1. orthorhombic CdCa2Sb2 in Pnma: r²SCAN+rVV10 number of 4d electrons per cadmium atom in filled states 10, normalized first moment of the occupied Cd 4d projected density of states about the VBM -9.30 eV, number of 5s electrons per antimony atom in filled states 1.8, normalized first moment of the occupied Sb 5s projected density of states about the VBM -9.23 eV, number of 5p electrons per antimony atom in filled states 4.8, normalized first moment of the occupied Sb 5p projected density of states about the VBM -2.17 eV
2. monoclinic Ni3Fe3B2 in P21: DFT (r2SCAN) number of 3d electrons per iron atom in filled states 6.7, centroid of the occupied Fe 3d PDOS (EF = 0) -2.91 eV, number of 3d electrons per nickel atom in filled states 8.8, centroid of the occupied Ni 3d PDOS (EF = 0) -2.42 eV, number of 2p electrons per boron atom in filled states 2.9, centroid of the occupied B 2p PDOS (EF = 0) -4.69 eV